| Formula | System | Theory | Remark | Result |
|---|---|---|---|---|
| a-InGaZnO4 at a low density of 5.53 g/cm³ | In atom (bonded to 5 O and 1 H; to 6 O without the defect; 1.92 Å from the defect) at an O vacancy holding two H (charge 0; as two H on metals; the missing O was bonded to 2 In and 1 Zn; nearest metals In at 2.0 Å, Zn at 2.1 Å, In at 2.1 Å, Zn at 3.6 Å and Zn at 3.6 Å) | LAK on r²SCAN geometries | such values missed their lab check, which had only other elements; a learned potential made the glass | ¹¹⁵In quadrupole coupling C_Q (eQV_zz/h) -125 MHz |
| non-crystalline In-Ga oxide of metal composition In:Ga = 2:1 | In atom (bonded to 4 O and 1 H; to 5 O without the defect; 1.92 Å from the defect) at interstitial H (charge -1; as H on metal; nearest metals In at 1.9 Å, In at 1.9 Å, In at 2.8 Å, In at 3.0 Å and In at 3.3 Å) | HSE06 on r²SCAN geometries | such values missed their lab check, which had only other elements; a learned potential made the glass; usually not the lowest form at this charge; includes a lasting rearrangement of the glass | ¹¹⁵In quadrupole coupling C_Q (eQV_zz/h) -152 MHz |
| amorphous InGaZnO_x (In/Ga/Zn molar ratio 4/2/3) | In atom (bonded to 5 O at 2.01 to 2.33 Å), non-defective cell, melt-quench realization 1 | r²SCAN with semicore states | such values missed their lab check, which had only other elements; a learned potential made the glass; the sign means little, as η is near 1 | ¹¹⁵In quadrupole coupling C_Q (eQV_zz/h) 294 MHz |
| amorphous InGaZnO_x (In/Ga/Zn molar ratio 2/1/1) | In atom (bonded to 6 O; 3.91 Å from the defect) at an O vacancy holding one H (charge -1; as H on metal; the missing O was bonded to 2 In and 1 Ga; nearest metals In at 1.9 Å, Ga at 2.1 Å, In at 2.3 Å, Zn at 2.7 Å and Zn at 3.2 Å) | LAK on r²SCAN geometries | such values missed their lab check, which had only other elements; a learned potential made the glass; it may ionize in a larger cell; metals trap two of the electrons, and in HSE06 such forms are almost never as stable as charge +1 | ¹¹⁵In quadrupole coupling C_Q (eQV_zz/h) -195 MHz |
| amorphous InGaZnO_x (In/Ga/Zn molar ratio 3/1/1) | In atom (bonded to 5 O; 3.54 Å from the defect) at an O vacancy holding two H (charge +2; as one H on metal and a hydroxyl; the missing O was bonded to 3 In; nearest metals In at 1.8 Å, In at 2.5 Å, In at 2.7 Å, Zn at 3.3 Å and In at 3.5 Å) | r2SCAN | such values missed their lab check, which had only other elements; a learned potential made the glass | ¹¹⁵In quadrupole coupling C_Q (eQV_zz/h) -257 MHz; EFG tensor asymmetry 0.87 |
| amorphous InGaZnO_x (In/Ga/Zn molar ratio 4/1/1) | In atom (with a share of the trapped electrons; neighbours O at 2.12, 2.16, 2.21 and 2.24 Å; nearest metal Ga at 2.77 Å; 2.04 Å from the defect) at an O vacancy (charge 0; the missing O was bonded to 2 In, 1 Ga and 1 Zn; nearest metals Ga at 1.3 Å, In at 2.0 Å, In at 2.4 Å, Zn at 2.5 Å and In at 3.5 Å) | HSE06 on r²SCAN geometries | such values missed their lab check, which had only other elements; a learned potential made the glass | ¹¹⁵In quadrupole coupling C_Q (eQV_zz/h) 349 MHz; EFG tensor asymmetry 0.54 |